Simulation summary

According to r²SCAN+rVV10, Zn/Nb(110), single adatom at a close-packed step (remark: this method missed its lab check on barriers; the program warned about an electronic state; the slab's magnetism may be an artefact) has an upper-terrace diffusion barrier (hopping) of 0.143 eV, a migration barrier along the step bottom, by hopping of 0.270 eV, a downhill hopping barrier across the step, from the upper edge of 0.466 eV, an Ehrlich–Schwöbel barrier via hopping (saddle-point energy at the step minus that on the terrace) of 0.397 eV, a step-descent barrier by exchange, from the upper step edge of 0.662 eV and an ESB for descent by exchange (descent transition state relative to terrace transition state) of 0.593 eV. At the r²SCAN+rVV10 level, the isolated Al adatom on Au(111) at an A step (square microfacet) (remark: this method missed its lab check on barriers; the adatom is metastable, as it's lower once it enters or rearranges the surface) shows an upper-terrace diffusion barrier (hopping) of 0.073 eV, a migration barrier along the step bottom, by hopping of 0.701 eV, a downhill hopping barrier across the step, from the upper edge of 0.132 eV and an Ehrlich–Schwöbel barrier via hopping (saddle-point energy at the step minus that on the terrace) of 0.059 eV.